Calculated properties

Q: What does rev-vdW-DF2 give for gaseous Ti(C8H14NO2)2(OtBu)2 (C8H14NO2 has SMILES CC1(C)COC(C(C)(C)[O-])=N1) (from the crystal with space group P21/c, 4 formula units per primitive cell, hypothetical packing copied from the Zr analogue, an ordered model of a disordered crystal)?
A: The dipole moment μ is 4.10 D, the mean distance between bonded titanium and oxygen atoms is 1.890 Å and the mean distance between bonded titanium and nitrogen atoms is 2.335 Å.

Task: estimate the LDA on r2SCAN+rVV10 geometries result for a shorted capacitor of tetragonal (P4mm) BaTiO3 (001) on SrO-ended SrRuO3(001) and under Pd(001) (17 cation planes thick, ending in TiO2, cubic perovskite SrRuO3 and fcc Pd strained to fit the film, abrupt single-domain model, polarized away from the top interface, reached by spontaneous reversal from the opposite polarity) (remark: the same calculation in HSE06 missed its lab check; sensitive to spin; a band edge is near the Fermi level in r2SCAN+rVV10, so carriers may spill into the film).
Answer: electron injection barrier at the electrode from which the polarization points away 0.34 eV, electron barrier height for polarization directed toward the interface -0.01 eV, EF − EV at the interface that the polarisation points away from 1.44 eV and p-type SBH (polarization into the interface) 1.78 eV

Task: estimate the HSE06 result for a complex of Sn-site In and Sn-site In in rutile SnO₂ (space group P4₂/mnm, no. 136) (charge -1, spin 1/2, about Cs symmetry, nucleus: Sn with 6 O at 2.05 to 2.08 Å, 4.76 Å from the atom with the most spin, mean of 2 alike).
Answer: ∫(ρ↑ − ρ↓) dV over the atom's Voronoi cell 0.000 electrons and integrated d spin density inside the atomic PAW sphere 0.001 electrons

Q: What does r2SCAN+rVV10 give for the band of the twist of CH2 bonded to C and N (mixed with the rock of CH3 bonded to C; wag of CH2 bonded to C and N; 6 modes per cell) at the reacting site after the step O-H* + Hf(NEt2)4 → O-Hf(NEt2)3* + HNEt2 on low-cristobalite SiO₂(101) (single-silanol coverage: 4.9 nm⁻²) (slab model with a cell area of 1.6 nm²) (remark: not checked against measurements; the product may have lower forms)?
A: The IR intensity per cell from the dynamic dipole normal to the surface is 6.2 km/mol.

Task: estimate the LAK on r2SCAN geometries result for an In atom (bonded to 6 O; 3.70 Å from the defect) at interstitial H (charge -1; as H on metal; nearest metals In at 1.8 Å, In at 1.8 Å, In at 3.2 Å, In at 3.5 Å and In at 3.6 Å) in non-crystalline In-Zn oxide of metal composition In:Zn = 2:1 (remark: such values missed their lab check, which had only other elements; a learned potential made the glass; usually not the lowest form at this charge; includes a lasting rearrangement of the glass).
Answer: C_Q (e²qQ/h) of ¹¹⁵In -101 MHz

Task: estimate the PBEsol on rescaled r2SCAN geometries result for a free-standing [0001] nanowire (d = 0.74 nm) of Re (space group P6₃/mmc, no. 194) (periodic cell of 13 atoms, current parallel to the wire, at 300 K) (remark: not checked against measurements).
Answer: ballistic conductance G with a rigid -0.2 eV shift of the Fermi level 2.36 G₀, ballistic conductance G with a rigid -0.1 eV shift of the Fermi level 3.58 G₀, ballistic conductance G with a rigid +0.1 eV shift of the Fermi level 5.39 G₀ and ballistic conductance G with a rigid +0.2 eV shift of the Fermi level 7.23 G₀

Task: estimate the rev-vdW-DF2 result for the elementary step N₂O* → NO* + N* on N(CH₃)₂-covered Mo(110) with 4.5 preadsorbed N(CH₃)₂ per nm² (periodic surface cell of 1.12 square nanometres) (remark: not checked against measurements; an adsorbed state may be short-lived; it may split as it lands; the layer rearranges into a higher form than its reference, and a lower one may exist).
Answer: energy of reaction with all species adsorbed separately -2.32 eV

Q: What does HSE06-D3(BJ)//r2SCAN+rVV10 give for the reaction O-H* + AlMe2(OiPr) → O-AlMe(OiPr)* + CH4 (first ligand exchange) on hydroxylated monoclinic-phase ZrO₂(-111) slab with 2.3 on-top OH, 2.3 bridging OH and 2.3 H₂O per nm² (1.33 nm² simulation cell) (remark: r2SCAN+rVV10 missed its lab check on barriers)?
A: The ΔE‡ measured from the infinitely separated reactants is -1.94 eV and the activation energy of the reverse reaction starting from the adsorbed products is 2.36 eV.

Q: What does rev-vdW-DF2 give for solid Zr(C16H29Si)(C7H7) (C16H29Si has SMILES Cc1c(C(C)C)c(C(C)C)c(C)[c-]1[Si](C)(C)C, C7H7 has SMILES C1=CC=C[CH-]C=C1) (molecular crystal, space group Cmce, 4 formula units per primitive cell)?
A: The volumetric mass density is 1.346 g cm⁻³, the minimum lattice parameter, min(a, b, c) is 13.836 Å, the length of the second-longest crystallographic axis is 14.412 Å and the longest unit-cell edge is 21.368 Å.

Task: estimate the PBEsol ΔSCF on r2SCAN+rVV10 geometries result for a Cl atom (bonded to Ta; accepting 2 H bonds from O; one of 5 alike) of intact adsorbed TaCl5 on β-Si3N4(0001) with 6.0 OH and 6.0 NH per nm² (coverage 0.67 per nm²) (remark: not checked against measurements; the surface is metastable, as it has a lower form; a bond of the surface opens).
Answer: Cl 2p3/2 chemical shift referenced to gas-phase TaCl₅, mean of 5 Cl bonded to Ta -1.77 eV

Task: estimate the DD-r2SCAN result for Mg on Ga's site next to Si on Ga's site in zinc-blende GaP (space group F-43m) (in its lowest form at each charge) (remark: not checked against measurements).
Answer: lowest eigenvalue of the elastic dipole tensor in charge state 0 (positive for lattice expansion) 1.4 eV, second-largest principal component of the elastic dipole tensor for charge state 0 (positive if the defect expands the lattice) 1.8 eV and highest principal component of the elastic dipole tensor, P_max (charge state 0, positive for expansion of the host) 2.4 eV

Q: What does rev-vdW-DF2 give for AlH adsorbed on Al-terminated NiAl(100) (remark: this method missed its lab check)?
A: The E_f relative to Al(s) and H₂(g) is -0.77 eV.

Task: estimate the r2SCAN+rVV10//rev-vdW-DF2 result for the reaction MoH2Cp2(g) + 3 SiH2I2(g) → MoSi2(s) + SiI2(g) + 5 C2H2(g) + 2 H2(g) + 4 HI(g) (remark: this method missed its lab check, putting depositions too far uphill).
Answer: ΔE_elec of reaction 13.93 eV, ΔG at 200 °C with each gas at 1 bar 7.59 eV, ΔG at 300 °C with each gas at 1 bar 6.41 eV and ΔG at 400 °C with each gas at 1 bar 5.23 eV

Q: What does r2SCAN with HSE06 band edges give for Mn on Mg's site in MgZnO2 (space group Pmc21) (an ordered alloy, in the growth that favours it most, with chemical potentials relative to the elements of -0.68 eV for Mn and -2.66 eV for Mg) (remark: the host itself is unstable; the chemical potentials are unsure; not checked against measurements)?
A: The formation energy in the +2 charge state with the Fermi level at the valence band maximum is -3.11 eV, the formation energy in the +1 charge state with the Fermi level at the valence band maximum is -2.09 eV, the formation energy in the 0 charge state with the Fermi level at the valence band maximum is -0.13 eV and the defect formation energy E^f for a mid-gap Fermi level is -0.16 eV.

Q: What does HSE06 give for Pt on Si's site in ZrSiO4 (space group I41/amd)?
A: The most positive stable charge state is 2 e and the lower end of the stable charge-state range is -4 e.

Q: What does RPBE on r2SCAN+rVV10 geometries give for one Ca atom on a free-standing octahedral (1T) PtS₂ monolayer missing one S atom from the upper face and a nearest S atom from the lower face (remark: the same calculation in r2SCAN+rVV10 missed its lab check; the empty opening is metastable)?
A: The E_sheet + E_free atom − E_sheet+atom at the most stable site is 4.10 eV, the transition-state energy for penetration relative to the free atom is -1.81 eV, the energy at the most stable site relative to an adatom on the pristine sheet is -2.04 eV and the transition-state energy for passing through the sheet, relative to an adatom on the pristine sheet is 0.25 eV.

Task: estimate the r2SCAN+rVV10 result for an unsupported 6-cation-layer HfO₂ (001) slab cleaved from the monoclinic P21/c phase (2×1 cell, bare faces, 2 lutetium in place of hafnium and 1 oxygen vacancy per 53 Å² cell, dopants in the first cation layer from the surface) (remark: this method missed its lab check).
Answer: ΔE_seg(Lu) relative to the middle of the film, < 0 if favorable -0.928 eV per Lu

Task: estimate the r²SCAN result for an O atom (bonded to 2 In and 1 Zn; 3.36 Å from the defect) at interstitial H (charge +1; as a hydroxyl; nearest metals In at 2.6 Å, In at 2.7 Å, Ga at 2.7 Å, In at 2.8 Å and In at 3.0 Å) in amorphous In-Ga-Zn oxide (In:Ga:Zn = 2:1:2) (remark: not checked against measurements; a learned potential made the glass; without the cell's charged background, about 0.2 eV higher per unit of positive charge; with the core hole its sign may differ).
Answer: O 1s BE shift (initial state only) vs. mean O BE of the defect-free film -0.11 eV and initial-state contribution to the O 1s binding energy shift, referenced to the same atom with no defect present 0.09 eV

Q: What does RPBE//rev-vdW-DF2 give for loss of one H from SiH₂OC(CH₃)(CHC(CH₃)(O))* to form SiHOC(CH₃)(CHC(CH₃)(O))* and H* on platinum (111) (remark: not checked against measurements)?
A: The energy of reaction with all species adsorbed separately is -1.04 eV.

Task: estimate the binary-encounter-Bethe (BEB) theory on G0W0 levels//ωB97X-D3(BJ) result for gaseous MoO2Cl2(OMe2) (name: dichloro(dimethyl ether)dioxomolybdenum) (remark: not checked against measurements).
Answer: total ionisation cross section σ_ion for 100 eV electrons 21.2 Å², total ionisation cross section σ_ion for 200 eV electrons 17.4 Å², total ionisation cross section σ_ion for 500 eV electrons 10.4 Å² and total ionisation cross section σ_ion for 1000 eV electrons 6.38 Å²

Task: estimate the r²SCAN result for vanadium interstitial migration in TaB₂ (space group P6/mmm, no. 191).
Answer: m_V, lowest-energy state 0 μB, ΔV_rel (ground state) 22.5 Å³ and shortest V-B distance in the lowest-energy state 1.97 Å

Task: estimate the rev-vdW-DF2 result for SiH₂I/C54-TiSi₂(111) (Si termination, F precoverage 15.4 nm⁻²) (periodic surface cell of 1.36 square nanometres) (remark: the surface itself rearranges; the layer rearranges into a lower form than its reference; an adsorbed state may be short-lived; the layer has a lower arrangement that the search missed; may include a further rebuilding of the surface).
Answer: minimum Si(ads)-Si(surf) bond distance 2.44 Å, r_max(Si–H), adsorbate-internal bonds 1.49 Å and silicon–iodine bond length in the adsorbate 2.44 Å

Q: What does binary-encounter-Bethe (BEB) theory on Hartree-Fock orbitals with an ωB97M-V threshold give for gaseous Al(allyl)2 (name: bis(allyl)aluminium) (remark: this method missed its lab check)?
A: The maximum total ionisation cross section by electron impact is 18.4 Å².

Task: estimate the PBEsol result for Ru-substituting Ti at the [001] symmetric tilt Σ5 (210) grain boundary in CsCl-type RuAl (areal solute density 1/1.19 nm⁻²) (remark: not checked against measurements).
Answer: Rice-Wang change in work of separation per solute atom, solute at its most stable site on either fracture surface (negative if embrittling) -0.46 eV

Q: What does RPBE//r2SCAN+rVV10 give for the reaction SnCl4(g) → SnCl3* + Cl* (dissociative adsorption) at the two atoms of one dimer (bare Ge and bare Ge) on H/Ge(001)-(2×1), H-covered everywhere but the reaction site (2.56 nm² simulation cell) (remark: not checked against measurements)?
A: The overall reaction energy, from the separated reactants to the product is -1.41 eV.

Q: What does LDA give for wurtzite AlN co-doped with 25% Mg and 25% Hf on the cation sublattice, with the dopants forming complete columns along the c axis (unstrained Al₂₄Mg₁₂Hf₁₂N₄₈ supercell)?
A: The c-axis longitudinal speed of sound under open-circuit conditions is 6.71 km/s.

Q: What does r²SCAN give for an O atom (bonded to 4 In; 1.92 Å from the defect) at interstitial H (charge +1; as a hydroxyl; nearest metals In at 2.6 Å, In at 2.7 Å, In at 2.8 Å, In at 2.9 Å and In at 2.9 Å) in a-In₂O₃ (remark: not checked against measurements; a learned potential made the glass; without the cell's charged background, about 0.2 eV higher per unit of positive charge; with the core hole its sign may differ)?
A: The O 1s BE shift (initial state only) vs. mean O BE of the defect-free film is 0.33 eV and the initial-state contribution to the O 1s binding energy shift, referenced to the same atom with no defect present is 0.16 eV.

Task: estimate the HSE06 on r2SCAN geometries result for a Ga atom (bonded to 4 O; to 5 O without the defect; 3.48 Å from the defect) at an O vacancy holding two H (charge +2; as one H on metal and a hydroxyl; the missing O was bonded to 2 Ga and 2 Zn; nearest metals Ga at 1.7 Å, Ga at 2.3 Å, Zn at 2.4 Å, Zn at 2.5 Å and Ga at 3.5 Å) in non-crystalline Ga-Zn oxide of metal composition Ga:Zn = 2:1 (remark: such values missed their lab check; a learned potential made the glass).
Answer: ⁷¹Ga quadrupolar coupling constant C_Q 19.8 MHz

Task: estimate the r2SCAN+rVV10 result for a gain peak (mostly the symmetric B-H stretch of BH2 bonded to Ge) in the infrared difference spectrum (after less before, reacting groups only, field normal to the surface, 20 cm-1 line width) of the step BH3(g) → BH2* + H* (at neighbouring atoms of two dimers in one row (bare Si and bare Ge)) on clean Si(001)-2×1 (2.4 nm² cell) (remark: not checked against measurements; the product may have lower forms).
Answer: IR intensity gain per cell, expressed as a single line of equal peak height 18 km/mol

Q: What does LAK on r2SCAN geometries give for the metal with the most spin at an O vacancy holding one H (charge 0; with one electron trapped on metals) in amorphous 1:3:2 indium-gallium-zinc oxide (remark: not checked against measurements; a learned potential made the glass; the isotropic part lacks core polarization; such forms are almost never the stable ones)?
A: The isotropic ¹¹⁵In hyperfine coupling, mean over 4 sites where that is In is 4699 MHz, the ¹¹⁵In isotropic hyperfine constant A_iso (lowest of the 4 sites at which that atom is In) is 2660 MHz, the maximum ¹¹⁵In a_iso across the 4 sites where that metal is indium is 6766 MHz and the spread (1σ) of the ¹¹⁵In Fermi contact coupling constant over 4 sites where that is In is 1677 MHz.

Task: estimate the r2SCAN molecular dynamics result for one impact of a neutral 50 eV Ar atom on aminated monoclinic HfO2(001), with 3.8 bridging NH2 and 3.8 bridging OH per nm², after adding 3.8 HF per nm² (normal impact, in-plane distance from the aim point 0.12 Å for F (height 0.3 Å) and 1.94 Å for Hf (depth 0.8 Å), sample at 0 K, depths referenced to the topmost host atom, negative outward) (remark: one trajectory, not a mean).
Answer: projectile depth d(t = 30 fs) -0.59 Å, projectile depth d(t = 61.1 fs) -0.16 Å, projectile depth d(t = 97.1 fs) -1.43 Å, projectile depth d(t = 110.6 fs) -2.04 Å, projectile depth d(t = 124.1 fs) -2.66 Å and projectile depth d(t = 151.1 fs) -3.89 Å

Q: What does r2SCAN+rVV10 give for the band of the C-O stretch of O bonded to C and Ru (the lower in wavenumber of 2 such; one mode per cell) at the reacting site after the step W(CO)6 → W(CO)5* + CO* on bare Ru(0001) (1.0 nm² cell) (remark: such values missed their lab check in r2SCAN+rVV10; the product may have lower forms)?
A: The vibrational frequency in the harmonic approximation is 1518 1/cm.